S hopping along Si²⁺-O-Si²⁺ at a Si(001)/SiO2 interface, model B (across 18: Si-O-Si 147°) at +6.0% strain / PET-MAD (a learned potential) / E_final − E_initial for the jump 0.109 eV / migration barrier 1.26 eV
Si²⁺ → O → Si⁴⁺ hop of O in Si(001)/SiO2 interface model B (across 33, Si–O–Si 174°, ε = +7.5%) / PET-MAD (a learned potential) / E_final − E_initial for the jump 0.000 eV / migration barrier 0 eV
boron diffusion via the Si⁰–Si²⁺–O pathway at a rough SiO2/Si(001) interface (entry 55: d(Si–Si) = 2.44 Å, ∠Si–O–Si = 160°) / HSE06 (VASP, on relaxed structures, arrangements: 3, test path: True) / E_final − E_initial for the jump 0.389 eV / migration barrier 0.57 eV
germanium transfer across the O–Si(IV)–O unit at the Si(110)/SiO2 boundary (model A, site 8, 129° and 153° Si–O–Si linkages) / HSE06 (VASP, on a learned potential's structure) / E_final − E_initial for the jump -0.147 eV / migration barrier 0.49 eV
a-SiO2 model B with C migrating along O-Si(IV)-O around site 140 (Si-O-Si = 164° and 145°) / PET-MAD (a learned potential) / E_final − E_initial for the jump 0.102 eV / migration barrier 2.25 eV
H hopping along NH(for O)-Ga(for Si⁴⁺)-O in amorphous SiO2, model A (around 12: Si-O-Si 123° and 154°) / PET-MAD (a learned potential) / E_final − E_initial for the jump 0.999 eV / migration barrier 1.28 eV
Ga hop at Si(001)/SiO2 (interface model B, ε = +3.0%, path Ge→O→Si²⁺, Ge in place of Si²⁺, across site 13, θ(Si-O-Si) = 143°) / HSE06 / E_final − E_initial for the jump 1.05 eV / migration barrier 1.31 eV
arsenic diffusing via Si⁰–Si³⁺–O at the SiO2/Si(110) interface strained by -1.2% (model A, entry 43: d(Si–Si) = 2.37 Å, ∠Si–O–Si = 145°) / PET-MAD (a learned potential) / E_final − E_initial for the jump 1.60 eV / migration barrier 2.15 eV
O hopping along NH(for O)-Si⁴⁺-SiH2(for O) at a Si(001)/SiO2 interface, model B (around 23: Si-O-Si 151° and 169°) / PET-MAD (a learned potential) / E_final − E_initial for the jump -3.98 eV / migration barrier 1.23 eV
phosphorus diffusion via Si¹⁺–O–Si²⁺ at a rough SiO2/Si(001) interface (across 19, ∠Si–O–Si = 146°) / r2SCAN (CP2K, on a learned potential's structure) / E_final − E_initial for the jump 0.525 eV / migration barrier 0.525 eV
O hopping along O-Ge(for Si⁴⁺)-CH2(for O) in amorphous SiO2 with an oxygen vacancy (around 125: Si-O-Si 158° and 127°) at -1.0% strain / HSE06 (CP2K, on relaxed structures, test path: True) / E_final − E_initial for the jump -2.99 eV / migration barrier 1.02 eV
Sn jump along Si⁴⁺–O–Si⁴⁺ (a-SiO2, structure G, bridge 42, θ(Si–O–Si) = 152°) / PET-MAD (a learned potential) / E_final − E_initial for the jump -0.0767 eV / migration barrier 1.31 eV
O hopping along NH(for O)-Si⁴⁺-CH2(for O) in amorphous SiO2, model A (around 116: Si-O-Si 154° and 141°) / PET-MAD (a learned potential) / E_final − E_initial for the jump -1.82 eV / migration barrier 2.66 eV
Pt hopping along Si⁴⁺-O-Si⁴⁺ in amorphous SiO2, model A (across 3: Si-O-Si 123°) / PET-MAD (a learned potential) / E_final − E_initial for the jump -0.0613 eV / migration barrier 0.98 eV
Si hopping along Si⁴⁺-O-Si⁴⁺ in amorphous SiO2, model B (across 27: Si-O-Si 137°) / PET-MAD (a learned potential) / E_final − E_initial for the jump -0.0494 eV / migration barrier 0.841 eV
Pd diffusion step along O-Si⁴⁺-O in a-SiO2 (model A, site 79, θ(Si-O-Si) = 137°, 138°) / PET-MAD (a learned potential) / E_final − E_initial for the jump 0.159 eV / migration barrier 0.166 eV